Simulation summary

triclinic ordered PbHf<sub>0.5</sub>Ti<sub>0.5</sub>Se<sub>3</sub> (P-1) by PET-MAD-S 1.6 (machine-learned potential) => E<sub>form</sub> -1.0 eV per atom
Sr2LaRuO6 (R-3) by HSE06 hybrid DFT (remark: not the ground state) => highest zone-center phonon frequency of the computed cell 746.3 1/cm, highest spin magnetic moment among all atomic sites 1.902 μB